When AuLa₅ (Cm, #8) is calculated with r²SCAN, the nearest neighbours (La–Au) is 3.12 Å and the nearest neighbours (La–La) is 3.52 Å.
When Sr6As3F (Cmc21) is calculated with r2SCAN+rVV10, the mean Bader charge (Sr) is 1.31 e, the mean Bader charge (As) is -2.29 e and the mean Bader charge (F) is -0.96 e.
We ran r²SCAN on Sn-119 Moessbauer spectrometry of CaPt₃Sn₂ (P6/mmm, #191) and found that its isomer shift against CaSnO3 or SnO2 (Sn) is 1.48 mm/s, its quadrupole splitting (Sn) is 1.25 mm/s, its field gradient Vzz (Sn) is -15.0 ×10²¹ V/m² and its field gradient's asymmetry (Sn) is 0.00.
We ran r²SCAN on IrO₁₂Rb₂Te₃ (C2/m, #12) and found that its electron mass (at 6° from c) is 0.72 m_e, its electron mass (at 6° from the normal to the bc plane) is 2.7 m_e and its electron mass (along b) is 3.6 m_e.